* Tl3PoF (space group Pm-3m): LDA bulk modulus 43 GPa